Formula; Space group; Functional; DOS at the Fermi level [per eV per atom]
hexagonal Ni9Ca5P7; #174; r²SCAN; 0.60
Sc6RhSn2; P-62m; r²SCAN; 0.65
orthorhombic PtPd6Sc2; #69; r²SCAN; 0.43
hexagonal Ga2Au2HfSc; #187; r²SCAN; 0.66
orthorhombic InPd2La2; #71; r²SCAN; 0.70
tetragonal Ga2IrSc2; #127; r²SCAN; 0.48
tetragonal AuIrY2; #123; r²SCAN; 0.53
cubic SnIrCoZr; #216; r²SCAN; 0.035